Calculated properties

B1 magnesium oxide, Hg at the Mg position, charge +1, spin 1/2, about D4h symmetry, nucleus: Mg with 6 O at 2.05 to 2.10 Å, 4.26 Å from the atom with the most spin, mean of 4 alike by HSE06 (remark: the isotropic part lacks core polarization) → smallest-magnitude principal value of the ²⁵Mg hyperfine tensor -0.30 MHz, ²⁵Mg HFC principal component Aii (middle in magnitude) -0.31 MHz, principal value of A(²⁵Mg) with the greatest magnitude -1.71 MHz